[r2SCAN on HSE06 geometries] monoclinic HfO2 (space group P21/c), Sn on Hf's site next to a vacancy of O, charge -1, spin 1/2, on the O site with 3 Hf at a mean 2.08 Å, about C1 symmetry, nucleus: Hf with 6 O at 2.03 to 2.24 Å, 3.0 Å from the atom with the most spin (remark: the isotropic part lacks core polarization): Hf-177 isotropic HFCC = 53.3 MHz, ¹⁷⁷Hf anisotropic hyperfine parameter b (A∥ = a + 2b) = 7.30 MHz